DFT results

Pb3PtRb (P6_3/mmc, no. 194) by r2SCAN+rVV10 => E_form -0.18 eV per atom
PbRb2F6 (Fm-3m, no. 225) by r2SCAN+rVV10 => E_form -2.62 eV per atom
wurtz-stannite GaCd2AgS4 by HSE06 => net magnetic moment μ 0.00 μB per atom
PtBaS (P2_13, no. 198) by r²SCAN => net magnetic moment μ 0.00 μB per atom